DFT results

Calculations on a free-standing [111] nanowire (d = 1.06 nm) of cobalt monoaluminide (CoAl) [Pm-3m, cubic] (38 atoms per repeat, as Al19Co19) with RPBE on rescaled PBEsol geometries yield a maximum atomic magnetic moment of 0.84 Bohr magnetons, a minimum local magnetic moment (negative if antiparallel to the largest) of -0.02 Bohr magnetons and a Σμ_i over all atoms in the 38-atom cell of 9.45 Bohr magnetons.

With DFT-r2SCAN, we obtain for a freestanding 0.27 nm thick membrane with (11-20) surface orientation, made of elemental ruthenium (Ru) [P6_3/mmc, hexagonal] (2 atomic layers) (remark: magnetic here, unlike the bulk, perhaps spuriously; functionals differ widely on its moments) a maximum atomic magnetic moment of 0.32 Bohr magnetons and a Σμ_i over all atoms in the 4-atom cell of 1.28 Bohr magnetons.

Calculations on decohesion at a (0001) layer of magnesium atoms substituting for cobalt in cobalt metal (Co) [P6_3/mmc, hexagonal] (4.78 Mg per nm² or 1 per 4 primitive cells of the plane, neutral cell, cut between atomic planes 1.98 Å apart) with DFT-PBEsol yield a largest magnetic moment on any atom after rigid separation by 2.2 Å of 1.78 Bohr magnetons and a maximum atomic moment m_max in the large-separation limit of rigid cleavage of 1.78 Bohr magnetons.

With RPBE on rescaled r²SCAN geometries, we obtain for a free-standing [0001] nanowire (d = 0.73 nm) of osmium (Os) [P6_3/mmc, hexagonal] (13 atoms per repeat) (remark: functionals differ widely on its moments) a maximum atomic magnetic moment of 0.06 Bohr magnetons, a minimum local magnetic moment (negative if antiparallel to the largest) of -0.01 Bohr magnetons and a Σμ_i over all atoms in the 13-atom cell of 0.23 Bohr magnetons.

With PBEsol on rescaled r²SCAN geometries, we obtain for a free-standing [111] nanowire (d = 0.56 nm) of elemental rhodium (Rh) [Fm-3m, cubic] (12 atoms per repeat) (remark: a lower magnetic state may have been missed) a maximum atomic magnetic moment of 0.82 Bohr magnetons, a minimum local magnetic moment (negative if antiparallel to the largest) of 0.56 Bohr magnetons and a Σμ_i over all atoms in the 12-atom cell of 8.46 Bohr magnetons.

Calculations on a freestanding 0.73 nm thick membrane with (11-20) surface orientation, made of tantalum(III) nitride (TaN) [P-6m2, hexagonal] (5 atomic layers) with DFT-r2SCAN (remark: magnetic here, unlike the bulk, perhaps spuriously; functionals differ widely on its moments) yield a maximum atomic magnetic moment of 0.38 Bohr magnetons, a minimum local magnetic moment (negative if antiparallel to the largest) of -0.37 Bohr magnetons and a Σμ_i over all atoms in the 10-atom cell of 0.01 Bohr magnetons.

Calculations on a freestanding 0.8 nm thick membrane with (0001) surface orientation, made of molybdenum monophosphide (MoP) [P-6m2, hexagonal] (5 atomic layers, both faces Mo-terminated) with DFT-r2SCAN (remark: magnetic here, unlike the bulk, perhaps spuriously; functionals differ widely on its moments) yield a maximum atomic magnetic moment of 0.29 Bohr magnetons, a minimum local magnetic moment (negative if antiparallel to the largest) of -0.02 Bohr magnetons and a Σμ_i over all atoms in the 5-atom cell of 0.77 Bohr magnetons.

Calculations on a free-standing 0.57 nm diameter [110] nanowire of RuAl [Pm-3m] (8 atoms per repeat, as Al4Ru4) with PBEsol on rescaled r²SCAN geometries (remark: functionals differ widely on its moments; its moments gain little, and may vanish with more k-points; another spin state competes) yield a maximum atomic magnetic moment of 0.06 Bohr magnetons, a minimum local magnetic moment (negative if antiparallel to the largest) of 0.00 Bohr magnetons and a Σμ_i over all atoms in the 8-atom cell of 0.20 Bohr magnetons.